{"formula": "monoclinic BiSe2 (bismuth diselenide)", "sg": "C2/m, no. 12", "xc": "DFT-HSE06", "theoretical least direct gap [eV]": 1.01, "theoretical band gap with spin-orbit coupling [eV]": 0.71, "theoretical least direct gap with spin-orbit coupling [eV]": 0.95}
{"formula": "monoclinic IrSbXeF12", "sg": "Cc, no. 9", "xc": "DFT-HSE06", "theoretical least direct gap [eV]": 2.28}